Computed values

rock-salt CHf (space group No. 225) by r2SCAN → Voigt-Reuss-Hill Poisson ratio ν_VRH 0.187, longitudinal sound velocity vl (polycrystalline) 6.397 km/s, transverse sound velocity vt of the polycrystalline aggregate 3.968 km/s, Debye temperature derived from elastic moduli 562.2 K; vs experiment: Poisson's ratio = 0.17 (rock salt), Debye temperature = 549 K (calorimetric, per gram-atom basis, average or preferred value, low-temperature heat capacity)